Calculated properties

With HSE06, we obtain for Nd<sub>3</sub>Si<sub>2</sub>S<sub>8</sub>Br (C2/c) (remark: 4f levels left out) a calculated E<sub>g</sub>^dir of 3.68 eV and a calculated band gap including spin-orbit coupling of 3.62 eV.
With HSE06, we obtain for LiVP<sub>4</sub>O<sub>12</sub>·6H<sub>2</sub>O (P-1) a calculated E<sub>g</sub>^dir of 3.80 eV.
With HSE06, we obtain for magnesium hexafluorogermanate (R-3) a calculated E<sub>g</sub>^dir of 8.85 eV.
Calculations on CdMg<sub>2</sub>Se<sub>3</sub> (Cc) with HSE06 yield a calculated E<sub>g</sub>^dir of 2.85 eV and a calculated band gap including spin-orbit coupling of 2.72 eV.
With HSEsol, we obtain for chalcopyrite-type zinc tin antimonide a calculated E<sub>g</sub>^dir of 0.59 eV, a density of 5.80 g/cm^3 and a signed distance to the hull of all other phases (positive above) of -36 meV atom⁻¹. In experiments on ZnSnSb2 (I-42d), the band gap is 0.4 eV (chalcopyrite, 298 K) and the density is 5.752 g/cm³ (chalcopyrite, X-ray).
With HSE06, we obtain for NaTbSi2O6 (P-1) (remark: 4f levels left out) a calculated E<sub>g</sub>^dir of 6.04 eV.
With HSE06, we obtain for SnAc<sub>2</sub>I<sub>2</sub> (R-3m) a calculated E<sub>g</sub>^dir of 0.90 eV and a calculated band gap including spin-orbit coupling of 0.64 eV.
With HSE06, we obtain for Cu2SnSeS2 (Cmc21) a calculated E<sub>g</sub>^dir of 0.59 eV and a calculated band gap including spin-orbit coupling of 0.59 eV.